Simulation summary

* tetragonal K4OsO4 (space group I4/m, #87): r2SCAN E_coh (SOC) 3.98 eV/atom
* tetragonal Rb2KOsO4 (space group I4/mmm, #139): r2SCAN E_coh (SOC) 4.20 eV/atom
* monoclinic YWN3 (space group Pm, #6): r2SCAN E_coh (SOC) 6.34 eV/atom
* tetragonal Li2WSiN4 (space group I-4, #82): r2SCAN E_coh (SOC) 5.27 eV/atom